{"compound": "YSbV2O8", "space_group": "P2", "method": "AK13", "remark": "doubtful", "orientationally averaged effective hole mass (harmonic average) [mₑ]": 2.172}
{"compound": "Ta3PtN", "space_group": "Pmmm, No. 47", "method": "HSE06", "V/N [Å3/atom]": 14.7}
{"compound": "LiZnPO4", "space_group": "I-4", "method": "PET-OMAD-S+D3(BJ) (machine-learned potential)", "G_VRH [GPa]": 24.70, "polycrystalline Young's modulus (Hill) [GPa]": 66.19, "single-crystal elastic constant C11 [GPa]": 90.62, "single-crystal elastic constant C12 [GPa]": 47.75, "single-crystal elastic constant C13 [GPa]": 64.12, "single-crystal elastic constant C33 [GPa]": 92.68}
{"compound": "Rb2HfCl6", "space_group": "R-3, No. 148", "method": "r2SCAN", "ε(0)": 7.1}
{"compound": "TiVGe", "space_group": "P4/nmm, No. 129", "method": "PBEsol", "V/N [Å3/atom]": 14.6}
{"compound": "GaBNAs", "space_group": "Pmc21, No. 26", "method": "LDA", "V/N [Å3/atom]": 12.4}
{"compound": "ordered Ta0.5Nb0.5Co3", "space_group": "Fm-3m, No. 225", "method": "vdW-DF-cx", "remark": "without LO-TO splitting", "highest-frequency Γ mode without LO–TO splitting [cm-1]": 286}
{"compound": "TiNb2Al9", "space_group": "Fmmm, No. 69", "system": "external pressure of 10 GPa", "method": "optPBE-vdW", "calculated electronic band gap [eV]": 0.00}
{"compound": "Ta2AlCo5", "space_group": "C222, No. 21", "system": "uniaxially strained by +2.4% along [100], zero transverse strain", "method": "r2SCAN", "remark": "without LO-TO splitting", "highest-frequency Γ mode without LO–TO splitting [cm-1]": 366}
{"compound": "MgPdZn", "space_group": "Amm2, No. 38", "method": "OFR2", "average DOS within approximately ±0.2 eV of the Fermi level [states/eV per atom]": 0.261}
{"compound": "K4SeSO6", "space_group": "P3m1", "method": "PBEsol", "remark": "without LO-TO splitting", "highest-frequency Γ mode without LO–TO splitting [cm-1]": 941}
{"compound": "HfTiMoCo", "space_group": "P4mm", "method": "r2SCAN", "magnetization M [μB per atom]": 0.13}
{"compound": "Sn2PdTeS4Se", "space_group": "P1, No. 1", "method": "PBEsol+DMFT", "largest paramagnetic-state d-shell local moment at long times [μ_B]": 0.019, "largest unscreened (instantaneous) d-shell local moment [μ_B]": 0.951}
{"compound": "RePt3", "space_group": "I4/mmm, No. 139", "method": "PBEsol", "average DOS within approximately ±0.2 eV of the Fermi level [states/eV per atom]": 0.653, "Fermi-surface average of vF [10⁵ m/s]": 5.215, "G_VRH [GPa]": 156.2, "polycrystalline Young's modulus (Hill) [GPa]": 404.6, "single-crystal elastic constant C11 [GPa]": 478.5, "single-crystal elastic constant C12 [GPa]": 259.1}
{"compound": "CsAlTe2", "space_group": "I4/mcm, No. 140", "method": "evGW@r²SCAN", "calculated electronic band gap [eV]": 3.58}
{"compound": "half-Heusler VCoGe", "method": "LDA", "remark": "without LO-TO splitting", "highest-frequency Γ mode without LO–TO splitting [cm-1]": 308}